Computed values

HSE06 predicts that SrBi2ZrO6 (R-3) (on the lattice of CaBi2ZrO6) has a calculated band gap of 3.49 eV. GGA-PBEsol gives PtAgCu (P3m1) a resistivity times mean free path, ρλ (mean over directions) of 8.960 10⁻¹⁶ Ω m², a resistivity times mean free path, ρλ (in the basal plane) of 7.817 10⁻¹⁶ Ω m², a resistivity times mean free path, ρλ (along c) of 12.66 10⁻¹⁶ Ω m², a Poisson's ratio (Hill average) of 0.344, a longitudinal speed of sound in a polycrystal of 4.398 km/s and a transverse speed of sound in a polycrystal of 2.145 km/s. HSE06 gives hexagonal V2CPb (P6_3/mmc) (on the lattice of V2CSn) a density of states within about 0.2 eV of the Fermi level of 0.342 states/eV per atom. r²SCAN gives Mg2CdZn3O6 (P3m1) (+1.6% biaxial strain in the (10-10) plane, other dimensions held) a static dielectric constant of 21.9.